Simulation summary

Compound	Symmetry	System	Method	Result
FeCo4Ni4	I4/mmm, no. 139	-	OFR2	density of states within about 0.2 eV of the Fermi level 1.013 states/eV per atom; spin polarisation near the Fermi level -68.91 %; largest spin moment on one atom 2.740 μB
NbCo	Pnma	(010) surface, 7.9 Å film	GGA-PBEsol	density of states within about 0.2 eV of the Fermi level 1.005 states/eV per atom